DFT results

r2SCAN with a full core hole run on a-InGaZnO4, O atom (neighbours Zn at 1.87 Å (which has 4 O), Zn at 1.87 Å (3 O), In at 2.05 Å (5 O); 2.54 Å from the defect) at an O vacancy (charge +2; the missing O was bonded to 1 In, 1 Ga and 1 Zn; nearest metals In at 2.1 Å, Zn at 2.2 Å, Ga at 2.4 Å, Zn at 2.9 Å and Zn at 3.0 Å) (remark: such values missed their lab check; a learned potential made the glass) finished: shift in the O K-edge absorption threshold with respect to the same atom without the defect = -0.06 eV, O K-edge XANES centroid shift (same atom, with defect minus without) = 0.00 eV